Formula  Symmetry  Case  Method  Remark  ΔEB(Ta 4f) relative to Ta_Hf (q = +1) [eV]
HfZrO4  Pc  Ta on Hf's site next to interstitial O, polar orthorhombic phase, Hf and Zr in alternate (001) planes, charge +1, on the O site with 2 Zr at 2.04 to 2.16 Å and 1 Hf at 2.13 Å, atom: Ta with 7 O at 1.94 to 2.18 Å, part of the defect  PBEsol ΔSCF on r²SCAN geometries  such values missed their lab check, which had only other elements; the frozen core may make Ta's shifts 10 to 20% too large  -0.10